zinc-blende AlAs (F-43m), interstitial H, charge +1, atom: Al with 1 H at 1.84 Å and 3 As at 2.40 Å, 1.8 Å from the defect / DFT (r2SCAN) / Al Bader charge q (ground state): 1.97 e / Δq_Bader(Al) relative to the pristine bulk: -0.02 e
monoclinic ZrO2, Zr vacancy, charge -3, spin 1/2, about C1 symmetry, nucleus: O with 2 Zr at 2.06 to 2.12 Å and 1 O at 2.20 Å, with the most spin / hybrid DFT (HSE06) (remark: this charge is never the stable one) / Fermi contact hyperfine coupling a_iso of ¹⁷O: -43.9 MHz / ¹⁷O dipolar hyperfine coupling T (A∥ = a_iso + 2T): -120 MHz / C_Q(¹⁷O): -12.9 MHz / asymmetry parameter η: 0.19 / Voronoi spin population of the atom: 0.787 electrons / integrated s spin density inside the atomic PAW sphere: 0.011 electrons